{"formula": "reaction ZrCp2Cl2* + AlH2* → ZrCp2Cl* + AlH2Cl* on Al-terminated D023-ZrAl3(110)", "xc": "rev-vdW-DF2", "remark": "this method missed its lab check; the path may rise further; only an estimate, as no saddle converged", "ΔE‡ from the separately adsorbed reactants [eV]": 0.20}
{"formula": "reaction Rh(acac)(cod)* + O* → Rh(acac)* + cyclo[CH(O)CH2CH2CHCHCH2CH2CH]* on Rh(111) precovered with 7.6 O per nm²", "case": "1.57 nm² cell, acac: acetylacetonate, cod: 1,5-cyclooctadiene", "xc": "optB88-vdW//rev-vdW-DF2", "remark": "the same calculation in rev-vdW-DF2 missed its lab check on clean surfaces' barriers; the layer rearranges into a higher form than its reference, and a lower one may exist; the layer has a lower arrangement that the search missed; the barrier may be too high, as the path starts above the reactants' lowest state; the search may have missed a lower arrangement of the layer; the barrier may be too low, as DFT didn't follow the whole path; DFT didn't follow the whole path", "ΔE‡ from the separately adsorbed reactants [eV]": 4.01}